Computed values

HSE06 (CP2K, on relaxed structures) run on Si hopping along O-Si⁴⁺-O at a Si(001)/SiO2 interface, model A (around 16: Si-O-Si 140° and 162°) finished: form. energy w.r.t. the atom in c-Si = 2.72 eV, reaction energy of the hop = 1.14 eV